{"compound": "zinc-blende GaAs", "space_group": "F-43m", "system": "Au on Ga's site, charge +1, spin 3/2, about C3v symmetry, nucleus: As with 3 Ga at 2.45 to 2.46 Å and 1 Au at 2.52 Å, 2.52 Å from the atom with the most spin, mean of 3 alike", "method": "DD-PBE0 on HSE06 geometries", "remark": "the ground state is unsure; rough, as it's sensitive to the k-mesh", "quadrupole coupling constant e²qQ/h of ⁷⁵As [MHz]": 31.8}
{"compound": "α-quartz SiO₂", "system": "As substituting for Si adjacent to Sn substituting for Si (AsSi–SnSi), charge 0, spin 1/2, about C1 symmetry, nucleus: As with 4 O at 1.74 to 1.83 Å, part of the defect and with the most spin", "method": "r2SCAN on HSE06 geometries", "remark": "this charge is never the stable one", "quadrupole coupling constant e²qQ/h of ⁷⁵As [MHz]": -88.3, "Voronoi spin population of the atom [electrons]": 0.420}